Formula  Symmetry  Method  Result  experiment
HgI2  P-3m1  r2SCAN+D4  conduction-band density of states effective mass 1.86 m_0; minimum energy separation to the next conduction band for states near the CBM 3.61 eV; smallest principal value of the conduction-band effective mass tensor 0.45 m_0; effective electron mass mn* in the direction of largest mass 0.83 m_0; splitting between the lowest and next conduction bands at the conduction band minimum 3.85 eV; hole DOS mass 3.57 m_0  HgI2 (phase not stated): electron mass 0.39 m_e (along c, polaron mass, at 5 K or lower, cyclotron resonance)
CrCl3  P63/mcm  r2SCAN+rVV10  conduction-band density of states effective mass 11.60 m_0; smallest principal value of the conduction-band effective mass tensor 1.94 m_0; effective electron mass mn* in the direction of largest mass 7.44 m_0; splitting between the lowest and next conduction bands at the conduction band minimum 0.00 eV; hole DOS mass 11.39 m_0; smallest principal effective mass of holes 4.16 m_0  -
BaCuSi2As3  No. 11  r2SCAN+rVV10  conduction-band density of states effective mass 0.28 m_0; smallest principal value of the conduction-band effective mass tensor 0.19 m_0; effective electron mass mn* in the direction of largest mass 0.50 m_0; splitting between the lowest and next conduction bands at the conduction band minimum 0.72 eV; hole DOS mass 1.24 m_0; smallest principal effective mass of holes 0.31 m_0  -
Li3BiO4  No. 136  r²SCAN  conduction-band density of states effective mass 0.56 m_0; smallest principal value of the conduction-band effective mass tensor 0.52 m_0; effective electron mass mn* in the direction of largest mass 0.63 m_0; splitting between the lowest and next conduction bands at the conduction band minimum 0.57 eV; hole DOS mass 11.21 m_0; smallest principal effective mass of holes 2.82 m_0  -
TlInCl2  No. 38  r2SCAN+rVV10  conduction-band density of states effective mass 0.71 m_0; smallest principal value of the conduction-band effective mass tensor 0.34 m_0; effective electron mass mn* in the direction of largest mass 0.43 m_0; splitting between the lowest and next conduction bands at the conduction band minimum 1.29 eV; hole DOS mass 0.96 m_0; smallest principal effective mass of holes 0.25 m_0  -
PbAlI5  No. 82  r2SCAN+rVV10  conduction-band density of states effective mass 2.88 m_0; smallest principal value of the conduction-band effective mass tensor 0.08 m_0; effective electron mass mn* in the direction of largest mass 11.75 m_0; splitting between the lowest and next conduction bands at the conduction band minimum 0.34 eV; hole DOS mass 3.12 m_0; smallest principal effective mass of holes 0.12 m_0  -
AgMgInBr6  No. 146  r²SCAN  conduction-band density of states effective mass 0.57 m_0; smallest principal value of the conduction-band effective mass tensor 0.58 m_0; effective electron mass mn* in the direction of largest mass 0.73 m_0; splitting between the lowest and next conduction bands at the conduction band minimum 2.19 eV; r2SCAN DOS effective mass of holes 17.83 m_0; smallest principal effective mass of holes 6.32 m_0  -
Na2Ti(BO3)2  No. 148  r²SCAN  conduction-band density of states effective mass 2.56 m_0; smallest principal value of the conduction-band effective mass tensor 2.55 m_0; effective electron mass mn* in the direction of largest mass 3.79 m_0; splitting between the lowest and next conduction bands at the conduction band minimum 0.28 eV; hole DOS mass 23.78 m_0; smallest principal effective mass of holes 5.17 m_0  -